First-principles data

At the HSE06-D3(BJ)//r²SCAN+rVV10 with a CCSD(T) cluster correction level, the etch step (*O)2SiF2 + H(g) → (*O)SiF2• + *OH (H• breaking the Si-O back bond, from the O side; once the site has reacted with 1 HF) on amorphous SiO2 with a surface OH concentration of 4.1 × 10¹⁴ cm⁻² (cleaving the 1.61 Å bond of one Si at the site, initially bound to F (1.57, 1.58 Å) and O (1.60, 1.61 Å), 1.45 nm² slab cell) (remark: not checked against measurements; one patch of a glass that a learned potential made; one site of one small amorphous model; the surface is metastable, as it has a lower form) shows an adsorption energy ΔE_ads of the unreacted species (more negative = more strongly bound) of -0.02 eV.
At the HSE06 level, Os on Hf's site in monoclinic HfO2 (P21/c) (charge -1, spin 1/2, about C1 symmetry, nucleus: O with 3 Hf at 2.07 to 2.12 Å, 2.69 Å from the atom with the most spin) shows a ¹⁷O isotropic hyperfine coupling constant of -33.5 MHz, an electron–nuclear dipolar coupling constant T for ¹⁷O (A∥ = A_iso + 2T) of -7.12 MHz, an electric quadrupole interaction constant eQV_zz/h of O-17 of 1.45 MHz, an EFG asymmetry parameter η of 0.48, a net unpaired spin inside the atomic Voronoi polyhedron of 0.051 electrons and a Ns↑ − Ns↓ in the atom's PAW sphere of 0.004 electrons.
According to r²SCAN on HSE06 geometries, Mo on the Al site (Mo_Al) in α-alumina (No. 167) (charge -1, spin 1, about C3 symmetry, nucleus: Al with 6 O at 1.80 to 2.00 Å, 3.29 Å from the atom with the most spin, mean of 3 alike) has a ²⁷Al quadrupolar coupling constant of -4.37 MHz and a net unpaired spin inside the atomic Voronoi polyhedron of 0.004 electrons.